Calculated properties

| compound | theory | remark | activation barrier from the separately adsorbed reactants [eV] |
|---|---|---|---|
| the reaction CH2C(O)NC* + O* → CHC(O)NC* + OH* on Ru(10-15) | r²SCAN+rVV10//rev-vdW-DF2 | the same calculation in rev-vdW-DF2 missed its lab check | 1.61 |